Compound  Symmetry  System  experimental value  Functional  Remark  Result
RhSbS  #198  (001) slab, 9.0 Å thin film  -  r²SCAN  -  ionization energy 5.0 eV
Sc4GeO8  #12  neutral vacancy on the oxygen sublattice (next to 2 Ge and 1 Sc), 26-site supercell, all Δμ = 0 relative to the elemental phases  -  MS1  doubtful: it includes the strain energy of another functional's geometry  E_f 4.4 eV
TaCoAl5  #123  palladium substitutional on cobalt, 1 out of 4  -  PBEsol  -  average DOS within approximately ±0.4 eV of the Fermi level 0.495 states/eV per atom
SrAu2P  I-4m2  -  -  BEEF-vdW  -  E_f -0.6 eV per atom
HfTa2Te6  #12  two-dimensional crystal, 1 ML  -  rVV10  -  average DOS within approximately ±0.2 eV of the Fermi level 0.672 states/eV per atom
Fr2NaAsBr6  Fm-3m  (110) surface, 7.8 Å film  -  PET-MAD-S 1.6+D3(BJ) (machine-learned potential)  -  specific surface energy 0.3 J/m^2
MgBi2O6  P42/mnm  (001) surface, 9.8 Å film  bulk MgBi2O6 (P42/mnm): optical gap = 1.61 eV (diffuse reflectance)  LDA  -  calculated lowest direct bandgap 0.287 eV
BaTeSe  #44  -  -  HSE06  -  average DOS within approximately ±0.2 eV of the Fermi level 0.184 states/eV per atom
Ti3CuAl2  #10  nickel substitutional on copper, 1 out of 4  -  HSE06  -  average DOS within approximately ±0.4 eV of the Fermi level 0.643 states/eV per atom
Ba2Au3Si  Pmm2  neutral Si vacancy, 24-atom cell  -  PBEsol  -  average DOS within approximately ±0.4 eV of the Fermi level 0.543 states/eV per atom
WCoGe  #189  (10-10) slab, 5.2 Å thin film  -  PBEsol+DMFT  -  max. long-lived d moment (PM state) 0.813 μ_B; largest equal-time local magnetic moment of any d shell 1.569 μ_B; quasiparticle mass enhancement 1.863
Zr3TiS8  #166  two-dimensional crystal, 1 ML  -  MS-PBEl  -  CBM depth below vacuum 5.4 eV
TaV2Fe3  #123  -  -  PBEsol  -  cell volume per atom 12 A^3/atom
La2PdNiCu  #11  (010) slab, 8.3 Å thin film  -  HSEsol  doubtful: it includes the strain energy of another functional's geometry  specific surface energy 1.2 J/m^2
MgCrAlO4 spinel  #74  -  -  PBEsol  -  calculated bandgap 0.0 eV
In3Se2  #166  (10-11) slab, 7.0 Å thin film  -  TM  -  average DOS within approximately ±0.2 eV of the Fermi level 0.497 states/eV per atom
FeSi  #221  gallium substitutional on silicon, 1 out of 16  -  HSE06  -  average DOS within approximately ±0.4 eV of the Fermi level 0.069 states/eV per atom
Ta2Pt4Ni3  -  (001)-oriented slab, film thickness ~8 Å, plane indexed on the ordered lattice, Cu replacing the outermost Ni atoms  -  v2-sregTM  -  E_vac − EF 5.0 eV
Mg9InGa2  #123  germanium substitutional on gallium, 1 out of 8  -  PBEsol  -  average DOS within approximately ±0.4 eV of the Fermi level 0.393 states/eV per atom
AgZn4  #12  (110) slab, 10.5 Å thin film  -  HSE06  -  E_vac − EF 4.2 eV
Mn5B3  Fmmm  -  -  PBEsol+DMFT  -  max. long-lived d moment (PM state) 0.896 μ_B; largest equal-time local magnetic moment of any d shell 2.122 μ_B
Ba2AgIn7  #115  neutral vacancy on the indium sublattice (site 3 of 5), 30-site supercell, all Δμ = 0 relative to the elemental phases  -  r²SCAN  -  E_f 0.8 eV
cubic Na3PSe4  -  antimony substitutional on selenium, 1 out of 16  -  TASK  -  total spin moment per cell 1 μ_B; maximum spin magnetic moment on a single atom 0.329 μ_B
Pd2Co3NiSn8  #1  -  -  N12  doubtful: it includes the strain energy of another functional's geometry  mixing enthalpy with respect to C2/m PdNi2Sn4 and C2/m PdCo2Sn4 -1.213 meV atom⁻¹
Cs2AgCuBr6  #139  -  -  SG4  -  cell volume per atom 31 A^3/atom
Na6P2SbSe7  #8  near configuration  -  r²SCAN  -  shortest Sb···Sb pair distance d_min 3.000 Å
Au5Ag2Cu  #139  -  -  PBEsol  -  elastic constant C44 46.68 GPa; ν (Hill average) 0.411; polycrystalline longitudinal sound velocity 3.504 km/s; transverse elastic wave velocity in the polycrystal 1.364 km/s; θD^el 181.7 K
Ta3V3Rh2  R32  (10-10) surface, 4.0 Å film  -  r²SCAN  -  E_vac − EF 4.1 eV
Pt2Pd2Sn  -  (100)-oriented slab, t_film ≈ 9 Å, surface ∥ parent {100}_tet, Ni replacing the outermost Pd  -  HSE06  -  average DOS within approximately ±0.2 eV of the Fermi level 0.337 states/eV per atom; spin polarisation in the vicinity of the Fermi level -6.74 %; maximum spin magnetic moment on a single atom 1.040 μ_B
YIrPtSi2  #129  neutral platinum antisite on the iridium site, 40-site supercell, all Δμ = 0 relative to the elemental phases  -  HSE06  doubtful: it includes the strain energy of another functional's geometry  E_f 0.2 eV
CaHgO2  #194  (11-20) slab, 3.6 Å thin film  -  HSE06  -  calculated bandgap 4.5 eV
HgBi2  #164  (0001) slab, 10.7 Å thin film  -  PET-MAD-S 1.6 (machine-learned potential)  -  specific surface energy 0.9 J/m^2